Simulation summary

Calculations on Pb at the Zr position in SnTeZr in P4/nmm (sublattice concentration 1/8) with DFT (PBE) yield an average DOS within approximately ±0.4 eV of the Fermi level of 0.272 states/eV per atom.
Calculations on NaI (sodium iodide) in I4/mmm (with -1.2% equibiaxial strain applied parallel to (001)) with DFT (PBEsol) yield a lattice constant a of 4.466 Å and a lattice parameter c of 6.436 Å.
With r²SCAN+SOC, we obtain for Hf at the Ti position in TiB (titanium monoboride) in Pnma (sublattice concentration 1/16) (remark: doubtful: it includes the strain energy of another functional's geometry) an energy of substitution of 0.50 eV.
Calculations on the (0001) surface plane of 4H-elemental silver in P6_3/mmc (7.1 Å thick) with MS2 (remark: doubtful: it includes the strain energy of another functional's geometry) yield a surface energy γ of 1.01 J/m2. Experiment gives Ag (Fm-3m) a mean surface energy of 1.1 J/m² (at the melting point).
Calculations on ZrO2 (zirconium oxide) in Ccce (with -3.6% equibiaxial strain applied parallel to (110)) with DFT (PBE) yield a calculated largest eigenvalue gap in the neighborhood of the Fermi level of 3.810 eV and a calculated HOMO-LUMO gap of 3.810 eV. Measurements on unstrained ZrO2 (phase not stated) find a band gap of 5.83 eV.
Calculations on CdO6TaV in Cm with DFT (PBEsol) yield a closest atom–atom distance of 1.671 Å.
Calculations on LaYO3 (lanthanum yttrium oxide) in P3m1 with DFT (PBEsol) yield a calculated energy band gap of 3.96 eV.
With DFT (PBEsol), we obtain for Ge6Ti2W in C222 a lattice constant a of 4.857 Å, a b-axis length of 8.427 Å, a lattice parameter c of 6.692 Å, a ρ of 8.674 g/cm³, a mean NN distance of 2.627 Å and a closest atom–atom distance of 2.624 Å.